Simulation summary

Crystal & Space group & Theory & Remark & min. optical phonon freq. at Γ (imag. as negative) [cm-1] \\
\hline
ordered Cd$_{0.75}$Hg$_{0.25}$S$_{0.5}$Te$_{0.5}$ & No. 156 & PET-MAD-S 1.6+D3(BJ) (machine-learned potential) & - & 20.14 \\
CoAu8 & I4/mmm & PET-OMat-S (machine-learned potential) & not the ground state & 48.78 \\
SrCo$_2$PAs & No. 107 & DFT (PBEsol) & - & 120.9 \\
strontium calcium telluride (SrCa$_2$Te$_3$) & No. 71 & DFT (PBEsol) & - & 63.88 \\
tantalum osmium antimonide (TaOsSb) & No. 216 & DFT (PBEsol) & - & 160.8 \\
Cs$_2$SnCl$_2$At$_2$ & No. 139 & PET-MAD-S 1.6 (machine-learned potential) & - & -42.18 \\
potassium palladium selenide (K$_2$Pd$_3$Se$_4$) & No. 69 & DFT (PBEsol) & - & 68.26 \\
NiSeS & No. 166 & rVV10 & - & 38.93 \\
Ti$_2$Ru$_4$PtAl$_3$ intermetallic & No. 160 & DFT (PBEsol) & - & 114.1 \\
Ba$_2$Cu$_4$Zn$_5$ intermetallic & No. 12 & PET-OMat-S (machine-learned potential) & - & 52.83 \\
ScAg$_8$ intermetallic & No. 139 & PET-OMat-S (machine-learned potential) & - & 80.20 \\
cesium thallium arsenide (Cs$_2$TlAs) & No. 38 & DFT (PBEsol) & - & 33.67 \\
YScFe2CGe2 & Cm & MACE-MPA-0 (machine-learned potential) & - & 102.8 \\
SrPdZnGa$_2$ intermetallic & No. 119 & PET-OMat-S (machine-learned potential) & - & 33.42 \\
Ga2Al2N3P & R3m & PET-OMat-S (machine-learned potential) & - & 84.50 \\
W$_4$Rh$_5$Zn intermetallic & No. 123 & PET-MAD-S 1.6 (machine-learned potential) & - & 49.62 \\